We ran HSE on BaSr3Ca4Sn4 (Pm) and found that its energy of mixing from BaCaSn and SrCaSn in the Pnma structure is 2.761 meV/atom.
We ran HSE on V6MnCo (No. 123) and found that its density of states within about 0.4 eV of the Fermi level is 0.609 states/eV per atom.